Computed values

Task: estimate the LAK on r2SCAN geometries result for an O atom (bonded to 2 Ga and 1 Zn at 1.83 to 2.12 Å) in amorphous InGaZnO4 (a-InGaZnO4) (defect-free, melt-quenched sample 2) (remark: such values missed their lab check; a learned potential made the glass).
Answer: ¹⁷O C_Q 4.16 MHz